First-principles data

Zr4GeSb7 (Pm) was studied in DFT (r2SCAN), where its formation energy equals -0.64 eV/atom.
monoclinic K2Cr2SiSe6 (C2/m, monoclinic) was studied in r²SCAN+rVV10 shifted to the HSE06 gap, where its refractive index at long wavelengths equals 2.65, its electronic permittivity equals 7.05, its refractive index at 589 nm equals 3.10, its birefringence at long wavelengths equals 0.362, its birefringence at 589 nm equals 0.721 and its onset of direct absorption at 1 per μm equals 2.25 eV.
monoclinic Ag2CdGeTe3Se (Cm, monoclinic) was studied in hybrid DFT (HSE06), where its calculated least direct gap equals 0.64 eV, its calculated band gap with spin-orbit coupling equals 0.47 eV and its calculated least direct gap with spin-orbit coupling equals 0.48 eV.
Within DFT (r2SCAN), Y5GaS5 (C2/m) is found to have an elastic constant (C44) of 34.2 GPa, an elastic constant (C55) of 51.6 GPa, an elastic constant (C66) of 35.8 GPa, an elastic constant (C15) of -12.1 GPa, an elastic constant (C25) of -0.9 GPa and an elastic constant (C35) of 15.1 GPa.
Within DFT (r2SCAN), YPt6Al (P4/mmm) is found to have an interband ε2 (3 eV) of 16 and an interband ε2 (5 eV) of 9.1.
Within r²SCAN+rVV10, monoclinic RbNaHgI4 (P21/m, monoclinic) is found to have a mean Bader basin volume (Rb) of 30.6 Å³, a mean Bader basin volume (Na) of 11.3 Å³, a mean Bader basin volume (Hg) of 26.6 Å³ and a mean Bader basin volume (I) of 53.8 Å³.
orthorhombic LiCuPa2S5 (Cmc21, orthorhombic) was studied in DFT (r2SCAN), where its electron mass (along c) equals 0.92 m_e, its electron mass (along a) equals 0.95 m_e and its electron mass (along b) equals 2.2 m_e.
BaAu6In4 (P-6) was studied in DFT (r2SCAN), where its states at Fermi level with spin-orbit coupling equals 0.43 per eV per atom.